Simulation summary

Formula	Symmetry	System	Theory	Result
TaMoS3Se	P3m1	-1% biaxial strain in the (0001) plane	PBE+D3(BJ)	εzz (z normal to the (0001) plane) 0.293 %
orthorhombic In2AuAg5	C222	uniaxial ε_[010] = +1.6%, ε⊥ = 0	GGA-PBEsol	⟨dNN⟩ 2.906 Å; distance from silver to the closest atom in its first coordination shell 2.906 Å; maximum distance from Ag to its first-shell neighbors 2.974 Å
rhombohedral SnMgN2	R3m	external pressure of 7.5 GPa	SCAN	volume 13.3 Å^3/atom
trigonal MoC	P3m1	(0001)-plane biaxial strain: +3%	LDA	⟨σ∥⟩ (tension positive) 16.06 GPa